{"compound": "NiAl(110) on top of Al-terminated Ti₂AlC(0001)", "method": "r2SCAN+rVV10", "ideal work of separation (W_sep) [J/m²]": 2.85, "work of adhesion (capped at twice the metal surface energy) [J/m²]": 2.85, "contact angle [degrees]": 64.8, "separation between the metal and substrate slabs [Å]": 2.08}